First-principles data

We ran rev-vdW-DF2//r2SCAN+rVV10 on the etch step (*O)2SiF2 + CH3F(g) → (*O)SiF3 + *OCH3 (CH3F breaking the Si-O back bond; once the site has reacted with 1 HF) on non-crystalline SiO2 bearing 4.1 fluorine atoms per nm² (Si site, starting coordination 2 F (1.56, 1.57 Å) + 2 O (1.60, 1.60 Å), rupture of the 1.60 Å bond, lateral cell area 1.45 nm²) (remark: not checked against measurements; one patch of a glass that a learned potential made; one site of one small amorphous model; the surface is metastable, as it has a lower form) and found that its reactant adsorption energy (negative if bound) is -0.28 eV and its reaction energy from separated reactants to product is -0.41 eV.
When one H2 molecule in a-WO3 (at the top of the barrier in one periodic cell's bottleneck, closest contact 3.07 Å between H of the gas and O of the glass, opening centred 3.05 Å from the nearest atom of the undisturbed structure) is calculated with r2SCAN+rVV10 (remark: a learned potential made the glass; its cells are open ones, with large voids; a lower path may be missing; the top is approximate, as no saddle converged), the highest harmonic frequency of the guest (host atoms fixed) is 4390 cm^-1, the harmonic wavenumber ν̃ of the 2nd highest guest mode in a rigid glass matrix is 180 cm^-1 and the rigid-host harmonic frequency ω of guest mode 3 (in descending order of frequency) is 140 cm^-1.
When an In atom (neighbours O at 2.15, 2.15, 2.18, 2.25 and 2.39 Å; H at 1.84 Å; nearest metal Zn at 3.22 Å; 1.84 Å from the defect) at interstitial H (charge -1; as H on metal; nearest metals In at 1.8 Å, Ga at 1.9 Å, Ga at 2.7 Å, Ga at 3.2 Å and In at 3.2 Å) in amorphous In-Ga-Zn oxide (In:Ga:Zn = 2:1:1) is calculated with r2SCAN ΔSCF (remark: not checked against measurements; a learned potential made the glass; the structure isn't a minimum in HSE06; usually not the lowest form at this charge; includes a lasting rearrangement of the glass; without the cell's charged background, about 0.2 eV higher per unit of positive charge), the ΔBE(In 3d) relative to the In mean in the defect-free film is -0.01 eV.
When an O atom (neighbours Zn at 1.88 Å (which has 4 O), Ga at 1.88 Å (4 O), Ga at 1.90 Å (5 O); 2.03 Å from the defect) at an O vacancy (charge +2; the missing O was bonded to 1 In, 2 Ga and 1 Zn; nearest metals Ga at 1.9 Å, Zn at 2.2 Å, In at 2.3 Å, Ga at 2.4 Å and Ga at 3.5 Å) in amorphous indium gallium zinc oxide with an atomic ratio of In:Ga:Zn = 1:4:1 is calculated with LAK ΔSCF on r2SCAN geometries (remark: not checked against measurements; a learned potential made the glass; includes a lasting rearrangement of the glass; without the cell's charged background, about 0.2 eV higher per unit of positive charge), the ΔBE(O 1s) relative to the O mean in the defect-free film is 0.25 eV.